compound	space group	case	theory	remark	result
ScGaO3	R3c, No. 161	Cd at the Ga position, site fraction 1/8	PBE	-	net spin moment of the cell 1 μB; largest spin moment on one atom 0.089 μB
Na3In2CoO6	C2/m, No. 12	N at the O position (6-fold site), 5.56% N-doped	PBEsol	-	net spin moment of the cell 1 μB; largest spin moment on one atom 0.443 μB
TiSiC2	R3m	B substituting for C (next to 1 Si and 3 Ti), 1 in 14	MS2	doubtful	net spin moment of the cell 1 μB
Ga5AlP3As3	Pmm2, No. 25	neutral antisite Ga on the P sublattice (site 1 of 3), 24-atom host supercell	PBE+D3(BJ)	doubtful	net spin moment of the cell 0.469 μB; largest spin moment on one atom 0.182 μB
beta-Si3N4	P6_3/m, No. 176	C at the N position (site 2 of 2), site fraction 1/16	PBE+D3(BJ)	-	net spin moment of the cell 1 μB; largest spin moment on one atom 0.230 μB
corundum-type In2O3	R-3c	Mo substituting for In, 1 in 12	RPBE	doubtful: the moment doesn't fit the electron count, so bands are partly filled on this k-mesh	net spin moment of the cell 2.555 μB; largest spin moment on one atom 1.993 μB
ordered Sn0.5Si0.5C	P3m1, No. 156	neutral Si vacancy (site 1 of 3), 36-atom host supercell	PBE	doubtful: the moment doesn't fit the electron count, so bands are partly filled on this k-mesh	net spin moment of the cell 1.784 μB; largest spin moment on one atom 0.359 μB
Mg2Cd2SeTe3	Amm2, No. 38	Bi at the Se position, site fraction 1/4	PBE	doubtful	net spin moment of the cell 0.332 μB; largest spin moment on one atom 0.084 μB